DFT results

formula  case  functional  remark  result
amorphous In-Zn-O with In:Zn = 1:2  O atom (neighbours Zn at 1.96 Å (which has 4 O), Zn at 2.09 Å (4 O), Zn at 2.10 Å (4 O), In at 2.21 Å (5 O); 3.03 Å from the defect) at an O vacancy (charge +2; the missing O was bonded to 4 Zn; nearest metals Zn at 2.0 Å, Zn at 2.4 Å, Zn at 2.8 Å, Zn at 2.8 Å and Zn at 3.1 Å)  r²SCAN  such values missed their lab check; a learned potential made the glass; includes a lasting rearrangement of the glass  C_Q(¹⁷O) 2.89 MHz; EFG asymmetry parameter η 0.40
a-In–Ga–Zn–O with cation ratio In:Ga:Zn = 2:3:1  O atom (bonded to 3 In and 1 Ga; 2.34 Å from the defect) at an O vacancy (charge 0; the missing O was bonded to 2 In and 1 Ga; nearest metals Ga at 1.5 Å, In at 2.4 Å, In at 2.5 Å, Zn at 2.9 Å and Ga at 2.9 Å)  HSE06 on r2SCAN geometries  such values missed their lab check; a learned potential made the glass  C_Q(¹⁷O) -3.62 MHz